Simulation summary

Task: estimate the rev-vdW-DF2 result for CHCC(O)O on Ir(100).
Answer: shortest C–Ir bond length between adsorbate and surface 2.07 angstrom, shortest O–Ir bond length between adsorbate and surface 2.12 angstrom, C–H bond length in the adsorbate 1.10 angstrom, max. C-C bond length (adsorbate) 1.50 angstrom and d_max(C-O) within the adsorbate 1.41 angstrom